First-principles data

r²SCAN+D3(BJ) gives C8H7SbO2 (P21) an average distance from the Sb site to its first coordination shell of 1.717 Å.
HSE06 predicts that Ba₂CaMgCd₂Sb₂As₂ (Cm) has an average distance from the Sb site to its first coordination shell of 2.841 Å.